crystal	space group	method	remark	mixing enthalpy with respect to P63mc InP and P63mc AlP [meV per atom]
Al1 In1 P2	Cm, no. 8	PBEsol	doubtful: it includes the strain energy of another functional's geometry	0.227